With DFT (LDA), we obtain for zirconium tetrachloride (ZrCl$_{4}$) (P2/c) (remark: doubtful) a harmonic average of the effective mass of holes over crystal directions of 1.750 m0.